Calculations on beta-MnS (F4̄3m) with r2SCAN with the gap of HSE06, with independent particles yield an imaginary part of the film's refractive index at 193 nm of 0.72 and a film RI at 193 nm of 1.99.
Calculations on YBi₃O₆ (Ia3̄) with r2SCAN with the gap of HSE06, with independent particles yield an imaginary part of the film's refractive index at 193 nm of 1.63 and a film RI at 193 nm of 2.64.
With r2SCAN with the gap of HSE06, with independent particles, we obtain for Ba₄La₄AlTi₇O₂₁N₃ (P1) an imaginary part of the film's refractive index at 193 nm of 1.13 and a film RI at 193 nm of 2.20.
With r2SCAN, with independent particles, we obtain for NbCuSi (Pnma) an imaginary part of the film's refractive index at 193 nm of 2.46, a film RI at 193 nm of 2.04 and a layer thickness d (OD = 3, λ = 193 nm) of 43 nm.
Calculations on Zn3In8Sn3N14 (P21) with r2SCAN+rVV10 with the gap of HSE06, with independent particles yield an imaginary part of the film's refractive index at 193 nm of 1.18 and a film RI at 193 nm of 2.23.
With r2SCAN, with independent particles, we obtain for TaNiB (Pnma) an imaginary part of the film's refractive index at 193 nm of 2.06, a film RI at 193 nm of 2.18 and a layer thickness d (OD = 3, λ = 193 nm) of 51 nm.
With r2SCAN with the gap of HSE06, with independent particles, we obtain for AgNbO₃ (R3c) an imaginary part of the film's refractive index at 193 nm of 1.14 and a film RI at 193 nm of 2.36.
Calculations on HfTa₂Sb (Cmcm) with r2SCAN+rVV10, with independent particles yield an imaginary part of the film's refractive index at 193 nm of 2.65, a film RI at 193 nm of 1.83 and a layer thickness d (OD = 3, λ = 193 nm) of 40 nm.
Calculations on Sn₁₆Te₇O₄₀ (P1) with r2SCAN+rVV10 with the gap of HSE06, with independent particles yield an imaginary part of the film's refractive index at 193 nm of 0.77 and a film RI at 193 nm of 2.09.
Calculations on RuB₃ (P6̄m2) with r2SCAN, with independent particles yield an imaginary part of the film's refractive index at 193 nm of 1.42, a film RI at 193 nm of 1.95 and a layer thickness d (OD = 3, λ = 193 nm) of 74 nm.
With r2SCAN with the gap of HSE06, with independent particles, we obtain for Cs₄PrDy₂BiSeS₇ (R3m) an imaginary part of the film's refractive index at 193 nm of 1.12 and a film RI at 193 nm of 2.20.
Calculations on Al₄GeTe (P4/nmm) with r2SCAN, with independent particles yield an imaginary part of the film's refractive index at 193 nm of 2.28, a film RI at 193 nm of 0.56 and a layer thickness d (OD = 3, λ = 193 nm) of 51 nm.
With r2SCAN with the gap of HSE06, with independent particles, we obtain for CdInGaSnN₄ (Pc) an imaginary part of the film's refractive index at 193 nm of 1.16 and a film RI at 193 nm of 2.32.
With r2SCAN with the gap of HSE06, with independent particles, we obtain for BiAlCl₆ (R3) an imaginary part of the film's refractive index at 193 nm of 1.22 and a film RI at 193 nm of 1.94.
With r2SCAN, with independent particles, we obtain for CoRuP (P4/nmm) an imaginary part of the film's refractive index at 193 nm of 1.69 and a film RI at 193 nm of 1.52.
With r2SCAN with the gap of HSE06, with independent particles, we obtain for LiCuFeSnS₄ (I4̄) an imaginary part of the film's refractive index at 193 nm of 1.23 and a film RI at 193 nm of 2.47.
Calculations on HfTa₄As₅ (R3m) with r2SCAN, with independent particles yield an imaginary part of the film's refractive index at 193 nm of 2.54, a film RI at 193 nm of 2.25 and a layer thickness d (OD = 3, λ = 193 nm) of 41 nm.
Calculations on NaBiO2 (C2/c) with r2SCAN+rVV10 with the gap of HSE06, with independent particles yield an imaginary part of the film's refractive index at 193 nm of 1.43 and a film RI at 193 nm of 2.07.
With r2SCAN+D4 with the gap of HSE06, with independent particles, we obtain for La₂HPO₂ (Cm) an imaginary part of the film's refractive index at 193 nm of 1.15 and a film RI at 193 nm of 2.74.
Calculations on Mo₃O₃N (P6₃/m) with r2SCAN, with independent particles yield an imaginary part of the film's refractive index at 193 nm of 1.31 and a film RI at 193 nm of 2.33.
Calculations on CaRe4B4 (P42/n) with r2SCAN, with independent particles yield an imaginary part of the film's refractive index at 193 nm of 2.09, a film RI at 193 nm of 1.96 and a layer thickness d (OD = 3, λ = 193 nm) of 51 nm.
Calculations on columbite-type NiV₂O₆ (Pbcn) with r2SCAN+U with the gap of HSE06, with independent particles yield an imaginary part of the film's refractive index at 193 nm of 1.43 and a film RI at 193 nm of 2.02.
Calculations on NdCd₃P₃ (P6₃/mmc) with r2SCAN with the gap of HSE06, with independent particles yield an imaginary part of the film's refractive index at 193 nm of 2.38 and a film RI at 193 nm of 1.39.
Calculations on Co₂Fe₄TeSe₅ (P6̄m2) with r2SCAN, with independent particles yield an imaginary part of the film's refractive index at 193 nm of 1.81 and a film RI at 193 nm of 1.91.